Computed values

compound; space group; case; method; d_min(Ga–X) in bulk, X = any neighboring atom, charge state -1 [Å]; Lowdin charge of Ga, bulk defect in charge state -1 [e]
Si; Fd-3m; Ga on Si's site at the perfect 60° dislocation, Burgers vector 1/2⟨110⟩, line along ⟨110⟩, glide plane (111), core structure: glide set, with a 5/7 ring and its core atoms paired along the line, one defect per 15.4 Å of line; r²SCAN; 2.38; -0.26